formula, space group, case, functional, remark, result
potassium thallium fluoride (K4TlF5), I4, cell parameters taken from Rb4TlF5, HSE06+BSE, -, E_b^exc of the direct-exciton ground state 1.857 eV; lowest bright exciton energy 3.972 eV; n(589 nm) with excitonic effects 1.688
chromium aluminum hydride (CrAlH6), R-3, -, HSE06+BSE, -, E_b^exc of the direct-exciton ground state 1.443 eV
Li7O2Cl3, I4/mmm, under 3 GPa pressure, HSE06+BSE, -, E_b^exc of the direct-exciton ground state 0.783 eV; lowest bright exciton energy 6.141 eV; n(589 nm) with excitonic effects 1.862
lutetium chromium oxide (Lu2CrO6), I-42m, +3% [110]/[001] shear strain, HSE06+BSE, doubtful, E_b^exc of the direct-exciton ground state 1.666 eV; lowest bright exciton energy 3.260 eV